AsTe2 in P-3m1, No. 164, (0001) surface plane, t_film = 10.9 Å
functional: HISS
calculated band gap: 0.00 eV